First-principles data

* c-Si, Ge_Si–Au_Si, charge +1, spin 1, about Cs symmetry, nucleus: Ge with 3 Si at 2.39 to 2.40 Å and 1 Au at 2.57 Å, part of the defect, 2.57 Å from the atom with the most spin: PBEsol on HSE06 geometries (remark: the ground state is unsure) atomic spin population (Voronoi partitioning) 0.040 electrons
* Si3Ge (P-4m2) doped with boron to 1.9×10²⁰ cm⁻³ (0.521% of the silicon sites), ordered alloy, periodic array of neutral dopants, site next to 4 Si, undoped r2SCAN lattice, site symmetry -42m, no SOC: TASK on r2SCAN geometries (remark: the same calculation in HSE06 missed its lab check; another form is close in energy, and other methods may prefer it) hole optical effective mass along c from the rigid bands of the pristine host at equal carrier density 0.283 m₀, optical effective mass perpendicular to the c axis of the undoped host in the rigid-band approximation at the same hole concentration 0.288 m₀
* HfZrO4 [No. 7], Sc_Hf, polar orthorhombic phase, Hf and Zr in alternate (001) planes, charge +1, spin 1, about C1 symmetry, nucleus: Zr with 7 O at 2.10 to 2.24 Å, 2.16 Å from the atom with the most spin: DD-PBE0 on HSE06 geometries (remark: a lower, rearranged state exists; the isotropic part lacks core polarization) anisotropic component (A∥ − A_iso)/2 of the ⁹¹Zr hyperfine tensor 0.27 MHz
* α-cristobalite SiO2(101) slab with 4.9 single Si–OH groups per square nanometer of surface, reaction O-H* + SiMe(OMe)3 + H2O → O-SiMe(OMe)2* + MeOH + H2O (first ligand exchange), in-plane supercell area of 1.63 nm²: transition-state theory on HSE06-D3(BJ)//r2SCAN+rVV10 (remark: r2SCAN+rVV10 missed its lab check on barriers) log_10 k(100 °C) for barrier crossing by the adsorbed reactant (k in s⁻¹) -6.7, log_10 k(200 °C) for barrier crossing by the adsorbed reactant (k in s⁻¹) -3.0, log_10 k(300 °C) for barrier crossing by the adsorbed reactant (k in s⁻¹) -0.6, log_10 k(400 °C) for barrier crossing by the adsorbed reactant (k in s⁻¹) 1.1
* Hf0.25Zr0.75O2:Y (Pca2₁, 6.25% cation-site substitution, 1.56% of O sites vacant for charge balance), zero stress, single Zr23Hf7Y2O63 SQS, homogeneous polarization switching via the tetragonal phase: r2SCAN (remark: not checked against measurements) ΔE_sw (switching barrier) 36.6 meV per formula unit, energy of the polarization-reversed state with respect to the starting state, for a fixed dopant arrangement 14.4 meV per formula unit, c-axis spontaneous polarization, half the polarization change on switching 46.7 μC/cm2
* Ge(110), with one H on each top Ge atom, etch step (*Ge)(*GeH)GeF2 → the surface without it + GeF2(g) (GeF2 leaving; once the site has reacted with 1 HF), 1.36 nm² cell: RPBE//r2SCAN+rVV10 (remark: r2SCAN+rVV10 missed its lab check on barriers) E_a 1.14 eV, reverse barrier from the adsorbed products 1.03 eV
* clean (110)-oriented InP surface, surface In atom (bonded to 2 P, and to F and Cl of the adsorbate; 0.7 Å below the adsorbate-free surface's top heavy atom) beside reacted ClF3 (split into Cl (on In and P), 2 × F (on In) and F (on P)), 0.68 nm⁻² coverage: PBEsol ΔSCF on r2SCAN+rVV10 geometries (remark: its lab check passed, but had no case like this; other products may be lower) XPS chemical shift of In 3d5/2 from the substrate component 0.59 eV
* ferroelectric SrBi2Ta2O9, Pt_Sr: DD-RSH-CAM (remark: this charge state isn't settled) shortest Pt–O bond length, q = +4 1.96 Å, displacement of Pt from the lattice site in charge state +4 1.01 Å
* aqueous oxidation of the Ge-Si bond of Ge(OH)-Si at a corner of a ten-atom cage cut from silicon and capped with H, as on a (111) face, with Si elsewhere (a cluster model of SiGe) by peracetic acid, 1 M etchant, +3 explicit H2O, multi-step oxidation: ωB97M-V/SMD//B3LYP-D4 (remark: this method missed its lab check; ωB97M-V's barriers for Ge and SiGe are far above those from measured etch rates) Gibbs free energy barrier at 25 °C (largest rise from the reactants or any preceding minimum) 77.3 kJ/mol, log10 of the Eyring rate constant per bond (s⁻¹) at 25 °C and 1 M etchant -0.7, log10 of the bimolecular Eyring rate constant per bond (L mol⁻¹ s⁻¹, 25 °C, dilute limit) -0.7
* Ga-Zn-O in the amorphous phase (Ga:Zn at. ratio 1:2), O atom (bonded to 1 Ga and 3 Zn; 3.11 Å from the defect) at an O vacancy (charge 0; the missing O was bonded to 4 Zn; nearest metals Zn at 1.5 Å, Zn at 1.6 Å, Zn at 1.9 Å, Zn at 2.2 Å and Zn at 3.1 Å): r2SCAN (remark: such values missed their lab check; a learned potential made the glass) C_Q(¹⁷O) 1.48 MHz, quadrupolar asymmetry parameter η_Q 0.70
* a-InGaZnO (In:Ga:Zn = 2:3:1), H atom (neighbours Zn at 1.74 Å (which has 4 O), Zn at 1.96 Å (5 O), In at 2.44 Å (5 O); nearest O at 2.65 and 2.75 Å) at interstitial H (charge -1; as H on metal; nearest metals Zn at 1.7 Å, Zn at 2.0 Å, In at 2.4 Å, In at 2.8 Å and Ga at 3.6 Å): HSE06 on r2SCAN geometries (remark: such values missed their lab check, which had only other elements; a learned potential made the glass; usually not the lowest form at this charge; includes a lasting rearrangement of the glass) ²H quadrupolar coupling constant (C_Q) 0.038 MHz, quadrupolar asymmetry parameter η_Q 0.49
* amorphous In-Zn oxide (In:Zn = 2:1), In atom (neighbours O at 2.13, 2.16, 2.18, 2.21 and 2.61 Å; H at 1.81 Å; nearest metal In at 3.24 Å; 1.81 Å from the defect) at interstitial H (charge -1; as H on metal; nearest metals In at 1.8 Å, In at 1.9 Å, In at 3.0 Å, In at 3.4 Å and Zn at 3.7 Å): r2SCAN (remark: not checked against measurements; a learned potential made the glass; usually not the lowest form at this charge; includes a lasting rearrangement of the glass; without the cell's charged background, about 0.2 eV higher per unit of positive charge; with the core hole its sign may differ) ΔE_B(In 1s, initial state) with respect to the pristine-film In average 0.25 eV, initial-state ΔBE(In 1s) vs. the same atom without the defect -0.12 eV
* low-density a-InGaZnO4 (ρ = 5.24 g/cm³), Ga atom (bonded to 3 O and 1 H; to 4 O without the defect; 1.43 Å from the defect) at an O vacancy with one H 2.1 Å away (charge -1; as H on metal; the missing O was bonded to 2 Ga and 1 Zn; the metals nearest to the vacant site are Ga at 1.4 Å, Ga at 1.4 Å, Zn at 1.9 Å, Ga at 3.8 Å and In at 3.8 Å): r2SCAN (remark: such values missed their lab check; a learned potential made the glass; metals trap two of the electrons, and in HSE06 such forms are almost never as stable as charge +1) ⁷¹Ga quadrupole coupling C_Q (eQV_zz/h) -10.9 MHz, quadrupolar asymmetry parameter η_Q 0.21
* zinc-blende ZnTe, zinc vacancies, net charge -2 per defect, number density 1 x 10^20/cm^3, scattering by free charge carriers excluded: r2SCAN + T-matrix and Boltzmann transport (remark: this method missed its lab check on dopants that give free carriers; the defect's scattering is probably a little low; a lower structure may have been missed; this charge state may not be the stable one) lattice thermal conductivity (LTC) at T = 200 K 13.6 W m⁻¹ K⁻¹, lattice thermal conductivity (LTC) at T = 400 K 8.07 W m⁻¹ K⁻¹, lattice thermal conductivity (LTC) at T = 600 K 5.59 W m⁻¹ K⁻¹
* ScF3(100) at its fivefold site, reaction Sc* + 3 F* + 2 THF(g) → Sc vacancy + ScF3(THF)2(g) at a top Sc atom (originally bonded to 5 F), 1.62 nm² cell: r2SCAN+rVV10 (remark: not checked against measurements; includes a rearrangement of the surface; the vacancy's form may be peculiar to r2SCAN+rVV10) net reaction energy per atom removed 2.86 eV
* InMe3 adsorbed on bare anatase TiO2(001), coverage 0.78 per nm², reacted: split into InCH3 (on O) and 2 × CH3 (on Ti), 2 In-C bonds opened: RPBE-D3//r2SCAN+rVV10 (remark: not checked against measurements; the real surface's reconstruction is left out; the surface is metastable, as it has a lower form; other products may be lower) adsorption energy with surface reaction, referenced to the gas-phase molecule (exothermic negative) -2.13 eV
* monoclinic HfO2 [No. 14], Lu_Hf–Lu_Hf, M_tot = 1 μ_B at q = +1, M_tot = 0 μ_B at q = 0: r2SCAN (remark: one charge would lose its carrier to a band; the host also self-traps holes; such energies were too low in their lab check) vertical valence-band-to-defect transition energy, initial charge +1 0.75 eV
* additional Ag atom in F-doped silica glass (SiOF) with 7% F, ε_F = E_g/2, referenced to the VBM: r2SCAN+rVV10 on r2SCAN geometries (remark: not checked against measurements; the glass is a bond-switching model) preferred charge state 1 e
* the aqueous cleavage of the Mo-O bond of MoO2(OH)-OMoO2OH (a cluster model of MoO3) by HBr, 3 further explicit waters, etchant at 1 mol/L, its parts already together, a path on which the metal first binds the new group: r2SCAN-D4/SMD//B3LYP-D4 (remark: this method missed its lab check; the change with temperature is unreliable; the vibrations don't confirm a saddle; the metal has fewer neighbors than in many solids, so may react far more easily than its film; the metal may hold too few waters; ωB97M-V's barriers on metals are below measured ones; forms with a further bridge, which can be much lower, were left out) decadic logarithm of the Eyring–Polanyi rate per bond in s⁻¹ at 80 °C with the pre-formed etchant complex at 1 mol dm⁻³ 5.0
* bare ruthenium (0001) substrate, band of the skeletal bend at Co bonded to six C and three Ru (mixed with the skeletal bend at Ru bonded to C, O and 9 Ru; one mode per cell) at the reacting site after the step CoCp(CO)2 → Co(C5H5)(CO)* + CO*, in-plane cell area of 1.0 nm²: PBEsol (remark: not checked against measurements; the product may have lower forms) IR band intensity per simulation cell (electric field along the surface normal) 5.0 km/mol
* pristine α-Al2O3(1-102), ordered monolayer of the amine C6H7N (R-NH2 → RNH2*, R = phenyl), 2-molecule cell, 2.74 molecules/nm²: optB88-vdW on rev-vdW-DF2 geometries (remark: not checked against measurements) reaction energy per molecule relative to the uncoated surface and gas-phase molecules (negative = favorable) -2.07 eV
* Si monovacancy near the interface between Si3N4 and Si(001), Si side of interface 1, depth 3.8 Å, site with 4 Si neighbors, E_F = E_VBM of Si, Si reference: HISS (remark: one site in one model; includes a wider rearrangement of the stack; not checked against measurements) defect formation energy E_f for q = +2 2.83 eV
* a shorted capacitor of polar (Pca21) Hf0.5Zr0.5O2 (001) between RuAl(110) electrodes, 8 cation planes thick, ordered alloy, CsCl-type RuAl strained to fit the film, abrupt single-domain model, polarization counted from cubic fluorite, with 1/2 F added for each outermost cation at its top interface, at the top electrode: LDA on r2SCAN+rVV10 geometries (remark: the same calculation in r2SCAN+rVV10 missed its lab check; includes any change in the interface's bonding) ferroelectric modulation of the electron barrier height (polarisation away from minus towards the electrode) -0.57 eV
* bare (0001) β-Si3N4, N atom (in H6NSi3; bonded to 3 Si) of reacted trisilylamine (split into H6NSi3 (on N and Si) and 3 × H (on Si)), 0.67 nm⁻² coverage: r2SCAN on r2SCAN+rVV10 geometries (remark: the surface is metastable, as it has a lower form; other products may be lower) ground-state Bader charge of N -2.30 e, Bader charge on N in the core-hole state, including the charge of the hole -1.72 e, extra electrons in the adsorbate's Bader volumes with the core hole relative to the ground state (overestimate of charge transfer) 0.28